formula, space group, case, functional, remark, result
"(110) facet of CsCl-type RuSi, Ru/Si-terminated, with adsorbed CH", -, surface cell area 0.97 nm², rev-vdW-DF2, -, Φ at 1.0 adsorbates per nm² 5.02 eV; average net Bader charge on each adsorbate at 1.0 nm^-2 -1.06 e; Φ at 4.1 adsorbates per nm² 4.74 eV; average net Bader charge on each adsorbate at 4.1 nm^-2 -1.06 e; Φ at 6.2 adsorbates per nm² 4.43 eV; average net Bader charge on each adsorbate at 6.2 nm^-2 -1.23 e
an adlayer of atomic F on Si-terminated TiSi(210) (axes b < c < a), -, 0.97 nm² cell, rev-vdW-DF2, the surface itself rearranges; lies above a mixture of thinner and denser layers in rev-vdW-DF2, Φ at 14.4 adsorbates per nm² 5.43 eV; average net Bader charge on each adsorbate at 14.4 nm^-2 -0.82 e
pseudomorphic Zr on Nb(100), -, 3 monolayers, r2SCAN+rVV10, -, "vacuum level relative to the Fermi level 4.02 eV; d_min(first layer–Nb_sub) 2.98 angstrom; layer-resolved Hirshfeld spin moment per atom of the top layer, absolute value 0.57 μB; top-layer d-band centroid relative to the Fermi energy 1.42 eV"
"O-adsorbed Cu(111) (θ = 27.3 O/nm², initially adsorbate-free surface)", -, 0.66 nm² surface cell, r2SCAN+rVV10, "a rebuilt layer, which a real surface needn't reach; this method missed its lab check on level shifts", vacuum level relative to the Fermi level 5.50 eV; work function change upon surface modification 0.55 eV
NH-covered Si-terminated PtSi(011) (cell axes b < a < c), -, surface cell area 1.58 nm², rev-vdW-DF2, "the surface itself rearranges; lies above a mixture of thinner and denser layers in rev-vdW-DF2; may be far too high, as forms that rebuild the surface were set aside", Φ at 2.5 adsorbates per nm² 4.80 eV; average net Bader charge on each adsorbate at 2.5 nm^-2 -1.20 e
pseudomorphic Al on Hf(0001), -, 1 monolayer, r2SCAN+rVV10, the slab's magnetism may be an artefact, "vacuum level relative to the Fermi level 4.47 eV; d_min(first layer–Hf_sub) 2.97 angstrom; layer-resolved Hirshfeld spin moment per atom of the top layer, absolute value 0.00 μB"
isolated Mo atom on a suspended pristine 1T-TiS2 monolayer, -, "adsorption site, 48-atom periodic sheet", r2SCAN+rVV10, -, φ on the metal-atom side 5.39 eV
cubic cobalt disilicide, No. 225, "freestanding 3.01 nm thick membrane with (110) surface orientation, made, 16 monolayers", RPBE on rescaled r2SCAN geometries, this method missed its lab check on elements' work functions, workfunction ϕ 4.75 eV
"O-adsorbed IrSi(011) (Si termination, axis order b < a < c)", -, surface cell area 1.57 nm², rev-vdW-DF2, the surface itself rearranges, Φ at 7.6 adsorbates per nm² 6.22 eV; average net Bader charge on each adsorbate at 7.6 nm^-2 -1.39 e; Φ at 10.2 adsorbates per nm² 6.59 eV; average net Bader charge on each adsorbate at 10.2 nm^-2 -1.33 e
Cp/Si-terminated TaSi2(10-12), -, surface cell area 1.53 nm², rev-vdW-DF2, -, Φ at 4.6 adsorbates per nm² 4.06 eV; average net Bader charge on each adsorbate at 4.6 nm^-2 -0.73 e; Φ at 5.2 adsorbates per nm² 3.97 eV; average net Bader charge on each adsorbate at 5.2 nm^-2 -0.63 e; Φ at 5.9 adsorbates per nm² 3.88 eV; average net Bader charge on each adsorbate at 5.9 nm^-2 -0.77 e
hexagonal niobium disilicide, No. 180, "freestanding 0.88 nm thick membrane with (0001) surface orientation, made, 4 monolayers", r²SCAN, this method missed its lab check on elements' work functions, workfunction ϕ 3.99 eV
"TiN (100), bare", -, "full inhibitor layer of pyrrole (bound by pyrrole → C4H4N* + ½ H2), 1.78 nm² slab cell, inhibitor loading 3.9 molecules/nm²", r2SCAN+rVV10, -, electronic work function (eWF) 4.45 eV